DFT-HSE06 gives lanthanum substituting for hafnium in monoclinic hafnium dioxide (charge +1, spin 1, about C1 symmetry, nucleus: Hf with 7 O at 2.02 to 2.45 Å, 2.05 Å from the atom with the most spin) (remark: a lower, rearranged state exists) a net spin on the atom (in its Voronoi cell) of -0.014 electrons, a net s spin on the atom (in its PAW sphere) of -0.001 electrons, a net p spin on the atom (in its PAW sphere) of -0.001 electrons and a net d spin on the atom (in its PAW sphere) of -0.013 electrons. r2SCAN on HSE06 geometries predicts that a defect pair of a substitutional germanium atom and the hydrogen interstitial in elemental silicon (charge 0, spin 1/2, about C3v symmetry, nucleus: Si with 1 H at 1.58 Å and 3 Si at 2.32 Å, 3.29 Å from the atom with the most spin) (remark: this charge is never the stable one; probably depends on the cell's size) has a net spin on the atom (in its Voronoi cell) of 0.131 electrons. PBEsol on HSE06 geometries gives B on Si's site next to interstitial O in 4H-SiC (P63mc) (4H polytype, charge 0, spin 1/2, on the hexagonal site of Si, about C1 symmetry, nucleus: Si with 4 C at 1.87 to 1.89 Å, 4.52 Å from the atom with the most spin) a net spin on the atom (in its Voronoi cell) of 0.010 electrons. PBEsol on HSE06 geometries gives phosphorus substituting for silicon in α-quartz silicon dioxide (P3$_{2}$21) (charge 0, spin 1/2, about C2 symmetry, nucleus: Si with 4 O at 1.61 Å, 4.63 Å from the atom with the most spin) (remark: this charge is never the stable one) a net spin on the atom (in its Voronoi cell) of 0.000 electrons.